With PBEsol on HSE06 geometries, we obtain for Al on Sn's site next to Nb on Sn's site in rutile SnO2 [P42/mnm] (charge +1, spin 1/2, about Cs symmetry, nucleus: Sn with 6 O at 2.07 to 2.08 Å, 4.61 Å from the atom with the most spin) (remark: the isotropic part lacks core polarization) a ¹¹⁹Sn isotropic hyperfine parameter of 33.4 MHz and an anisotropic ¹¹⁹Sn hyperfine coupling constant b (A∥ = a + 2b) of 0.50 MHz.